bare Ir(111) versus methylated amorphous SiO2 (a model of SiOCH), with 2.8 Si-CH3 and 1.4 OH per nm², initial uptake of bis(ethylcyclopentadienyl)ruthenium with no inhibitor, precursor gas at 10 Pa by transition-state theory on r²SCAN+rVV10 (no better than guessing on published processes) (remark: this method missed its lab check on sticking probabilities; first steps on ideal surfaces, not a film's selectivity; one patch of a glass that a learned potential made; the limits are for a further step that takes 1 s or no time; the slab may have a lower form; this approach missed its lab check on selectivity; uptake on Ir(111) may be too high; uptake on SiOCH may be too high) => log10 uptake-rate ratio, Ir(111) over SiOCH, at 150 °C (lower bound) 18.8, upper bound for the uptake rate on Ir(111) relative to that on SiOCH, as log10, at 150 °C 22.8